Calculated properties

Formula & Space group & System & Method & Boron-11 quadrupole coupling constant (QCC) [MHz] & N↑ − N↓ in the atom's Voronoi cell [electrons] \\
\hline
h-BN & P6$_3$/mmc, No. 194 & Mg dopant on a B site ($\mathrm{Mg_{B}}$), at the measured lattice, charge +1, spin 1, about C3v symmetry, nucleus: B with 3 N at 1.44 to 1.45 Å, 3.82 Å from the atom with the most spin, mean of 3 alike & r2SCAN on HSE06 geometries & 3.74 & -0.002 \\